DFT results

## adsorbate-free GaAs(110), reaction SiH4(g) → SiH3* + H* (dissociative adsorption; SiH3 goes to the As atom and H to the Ga atom) at two bonded surface atoms (bare Ga and bare As), in-plane supercell area 1.35 nm²
transition-state theory on rev-vdW-DF2//r2SCAN+rVV10 results
remark: r2SCAN+rVV10 missed its lab check on barriers; a lower path may exist
log10 r (r in s⁻¹ per free site), from the gas phase at 1 Torr and 400 °C: -4.1
log10 r (r in s⁻¹ per free site), from the gas phase at 1 Torr and 550 °C: -2.7
log10 r (r in s⁻¹ per free site), from the gas phase at 1 Torr and 700 °C: -1.7
log10[k(400 °C)/s⁻¹], starting from the adsorbed state: 3.3
log10[k(550 °C)/s⁻¹], starting from the adsorbed state: 4.9